Si, Pt_Si-Ga_Si, charge 0, spin 1/2, about Cs symmetry, nucleus: Pt with 3 Si at 2.33 to 2.35 Å and 1 Ga at 2.50 Å, part of the defect and with the most spin
functional: HSE
remark: transition-metal guests' couplings missed their lab check; the orbital term is left out, and may be large
¹⁹⁵Pt dipolar hyperfine constant A_dip (A_∥ = A_iso + 2A_dip): 278 MHz